{"compound": "cesium cerium sulfide (CsCeS2)", "space_group": "R-3m", "system": "(11-20) surface plane, 4.2 Å slab", "method": "r2SCAN", "calculated band-gap energy [eV]": 0.77}
{"compound": "(11-20)-oriented ordered Mg0.25Hg0.25Zn0.5Te surface", "space_group": "P3m1", "system": "4.4 Å slab", "method": "HSE06", "calculated band-gap energy [eV]": 3.13}
{"compound": "CaZn3Al intermetallic", "space_group": "I4mm", "method": "SOGGA", "calculated band-gap energy [eV]": 0.00}
{"compound": "(010)-oriented ordered Mg0.5Cd0.5S0.25Te0.75 surface", "space_group": "Cm", "system": "8.9 Å slab", "method": "HISS", "calculated band-gap energy [eV]": 3.11}
{"compound": "TiRh8 intermetallic", "system": "(110) film, roughly 11 Å in thickness, a {100} face of the cubic parent, outermost rhodium substituted with platinum", "method": "HSE06", "calculated band-gap energy [eV]": 0.00}
{"compound": "Sc3Pt2Ga3 intermetallic", "space_group": "P-62m", "system": "(10-10) surface plane, 12.2 Å slab", "method": "mTASK", "calculated band-gap energy [eV]": 0.00}
{"compound": "(100)-oriented ordered Mg0.5Cd0.5S surface", "space_group": "Pna21", "system": "10.6 Å slab", "method": "HSE06", "calculated band-gap energy [eV]": 3.31}
{"compound": "lanthanum indium nitride (La6In2N)", "system": "(111) film, film thickness ~12 Å, plane indexed on the ordered lattice", "method": "vdW-DF", "calculated band-gap energy [eV]": 0.00}